Na2Ta2Se3S (P3m1), +1% biaxial strain in the (0001) plane by HSE06 → relative change in the (0001) interplanar spacing -0.571 %
Ba1 Sn2 Sr1 Zn2 (P-3m1), -2.4% (0001) biaxial strain by r2SCAN → relative change in the (0001) interplanar spacing 2.169 %
Ca3Au2AgTl3 (P-62m), -1.5% biaxial strain in the (0001) plane by r2SCAN → relative change in the (0001) interplanar spacing 1.760 %
PdPt3Se8 (R-3), +2.4% biaxial strain in the (0001) plane by r2SCAN → relative change in the (0001) interplanar spacing -2.713 %